DFT results

spinel magnesium indium selenide / PET-OMat-S (machine-learned potential) / volume 26.9 Å³/atom
TiSiO4 (space group P-421m) / GGA-PBEsol / mean electron mass 2.08 m_e
CaLi2Si (space group #221) / GGA-PBE / energy of formation -0.07 eV/atom
FeCu2H6 (space group #225) / MACE-MPA-0 (machine-learned potential) / elastic constant C11 121.4 GPa / elastic constant C12 108.8 GPa / elastic constant C44 -3.64 GPa